DFT results

At the scalar-relativistic Hartree-Fock level, the isolated neutral Xe–Hf diatomic system (lowest-energy state found, zero impact parameter, as a function of c.m. collision energy) (remark: not checked against measurements) shows a distance of closest approach (at 300 eV) of 1.013 Å, a distance of closest approach (at 1000 eV) of 0.749 Å and a distance of closest approach (at 3000 eV) of 0.551 Å.